Calculated properties

| Formula | Case | Theory | Remark | Result |
|---|---|---|---|---|
| Si–O bond scission in aqueous Si(OSiH3)F2-OSiH3, a molecular model of SiO2, by H2O with the aid of H2SO4 | extra explicit H2O: 3, etchant: 1 mol/L, preassociated, mechanism: associative | ωB97M-V/SMD//B3LYP-D4 | this method missed its lab check | electronic part (gas phase) of the Gibbs activation barrier at 25 °C -54.2 kJ/mol; continuum solvation correction ΔΔG_solv to the free-energy barrier at 25 °C 41.5 kJ/mol; vibrational zero-point term in the activation Gibbs energy at T = 25 °C 10.1 kJ/mol; finite-temperature enthalpy correction to the Gibbs free energy barrier (without ZPVE) at 25 °C -2.8 kJ/mol; entropic contribution (−TΔS‡) to the Gibbs free energy of activation at 25 °C 64.2 kJ/mol |
| wurtzite AlN doped with 33.3% Sc on the cation sites | (0001) thin film, in-plane biaxial strain +3%, one Al32Sc16N48 quasirandom supercell, homogeneous ferroelectric switching along the path through the planar h-BN-like configuration | r2SCAN | the same calculation in r2SCAN+rVV10 missed its lab check; real films switch at far lower fields | intrinsic coercive field for forward switching, from the steepest slope of the energy path 10.4 MV/cm; homogeneous-switching coercive field from the path's steepest slope, backward 10.3 MV/cm |
| Mo(110)-(2×1) with 0.5 ML of O in threefold hollow sites | surface Mo atom (bonded to O and 10 Mo, and to N of the adsorbate; 1.1 Å below the adsorbate-free surface's top heavy atom; one of 2 alike) beside intact adsorbed Zr(NMe2)4, adsorbed at an areal density of 0.89/nm² | r²SCAN+rVV10 | partly dissociated, with a bond stretched by over 18% | d_Mo-O 2.08 angstrom; minimum bond distance r_min(Mo–Mo) 2.51 angstrom; maximum bond distance r_max(Mo–Mo) 3.25 angstrom; Mo–N bond length to the adsorbate 2.34 angstrom |
| Si(100)-(2×1), with one H on each dimer atom | O atom (in H2O, which has no bond to the surface; bonded to 2 H; donating an H bond to O) of reacted H2O2 (split into O (on Si) and H2O (with no bond to the surface)), coverage 0.85 per nm² | HSE06 ΔSCF on r²SCAN+rVV10 geometries | not checked against measurements; other products may be lower | O 1s core-level shift with respect to O bound to H and another O in gaseous H2O2 -3.22 eV |
| gaseous GeCl(CO) | name: carbonylchlorogermanium | ωB97M-V//ωB97X-D3(BJ) | not checked against measurements | adiabatic electron affinity (AEA) 1.47 eV |
| gas-phase reaction Ge(SiH3)Cl3 → GeCl3 + SiH3 | - | a collision-limit estimate on CCSD(T)//PBE0-D3(BJ) | not checked against measurements | upper-bound log10 k(p→∞) at 200 °C, with k in s⁻¹ -14.6; upper-bound log10 k(p→∞) at 300 °C, with k in s⁻¹ -8.9; upper-bound log10 k(p→∞) at 400 °C, with k in s⁻¹ -4.8 |
| gaseous Zn(OH)(dmap) | name: (1-dimethylamino-2-propoxo)(hydroxo)zinc | binary-encounter-Bethe (BEB) theory on Hartree-Fock orbitals with an ωB97M-V threshold | not checked against measurements | total electron ionization cross section at 70 eV 19.9 Å²; total electron ionization cross section at 100 eV 20.1 Å²; total electron ionization cross section at 200 eV 16.9 Å²; total electron ionization cross section at 500 eV 10.5 Å²; total electron ionization cross section at 1000 eV 6.59 Å² |
| Al2O3 on cation-terminated In0.5Ga0.5As(001) | O atom (bonded to 4 Al at 1.88 to 1.97 Å; 2.6 Å into the amorphous Al2O3 from the interface) in a stack | HSE06 | one small model of the interface; the alloy is an ordered stand-in | IAO-derived net atomic charge q(O) in the ground state -0.86 e |
| freestanding (010)-oriented nonpolar Pbcn ZrO2 thin film with a thickness of 6 cation layers | orientation given in the axes of a 5.0 × 5.6 × 5.2 Å cell, both faces clean | LDA on r²SCAN+rVV10 geometries | not checked against measurements | E(parent bulk) − E(monoclinic P21/c bulk) 198.1 meV per cation |
| Ar–Cr pair (neutral atoms, isolated) | spin-polarized (unrestricted), lowest state found | scalar-relativistic r²SCAN | - | Nα − Nβ at R = 1.8 Å 6; Nα − Nβ at R = 2 Å 6; Nα − Nβ at R = 2.2 Å 6; Nα − Nβ at R = 2.4 Å 6; Nα − Nβ at R = 2.6 Å 6; Nα − Nβ at R = 2.8 Å 6 |
| CH2CHNH2 on the Ni/Si-terminated NiSi(010) surface (b < a < c setting) | - | rev-vdW-DF2 | - | minimum adsorbate–surface C–Si distance 1.94 angstrom; minimum adsorbate–surface N–Ni distance 2.06 angstrom; longest C–H bond in the adsorbed species 1.11 angstrom; r(C–C) within the adsorbate 1.52 angstrom; intramolecular C–N bond length of the adsorbed species 1.49 angstrom; intramolecular N–H bond length of the adsorbed species 1.03 angstrom |
| single Y atom on unsupported 1H-phase MoS2 monolayer with a Mo vacancy and three of the S atoms bonded to it also missing, cut from the upper face | adsorption geometry, approach from the underside | r²SCAN+rVV10 | this method missed its lab check | atom height above the monolayer mid-plane -1.55 angstrom |
| monoclinic hafnium oxide | Cu_Hf center, charge 0, spin 1/2, about C1 symmetry, nucleus: Hf with 7 O at 2.06 to 2.16 Å, 2.06 Å from the atom with the most spin | HSE06 | hardly checked against measurements for such a metal; a lower, rearranged state exists; the isotropic part lacks core polarization | ¹⁷⁷Hf A-tensor eigenvalue of smallest magnitude -22.6 MHz; ¹⁷⁷Hf HFC principal value Aii (second largest in magnitude) -24.4 MHz; largest-magnitude principal value of the ¹⁷⁷Hf hyperfine tensor -24.8 MHz |
| Zn at the fcc Rh Σ5 (310)[001] symmetric tilt GB | solute at the most compressed Rh site of the GB, 1 atom per 0.91 nm² | r2SCAN | this method missed its lab check | segregation energy relative to a substitutional site in bulk Rh (negative = favorable segregation) 0.00 eV |
| clean tungsten (110) surface | bis(ethylcyclopentadienyl)ruthenium adsorbed on a full inhibitor layer of trimethoxy(propyl)silane (bound by Si(nPr)(OMe)3 → SiC5H13O2* + CH2O* + ½ H2; 2.0 per nm²), less one molecule per cell,, 1.48 nm² slab cell, gas phase at 10 Pa | transition-state theory on rev-vdW-DF2//r²SCAN+rVV10 | not checked against measurements; the reference layer relaxed to a lower form; with estimated vibrations | log10 of the fractional coverage of physisorbed or chemisorbed intact molecules in equilibrium with the gas at 250 °C, not counting reactions 0.0 |
| gas-phase reaction Si(NH2)(OMe)3 → Si(NH2)(OMe)2 + OMe | - | PBE0-D3(BJ) | not checked against measurements | bond dissociation enthalpy at 298 K 482.1 kJ/mol; ΔS_rxn at 298 K and 1 bar 178 J/(mol K) |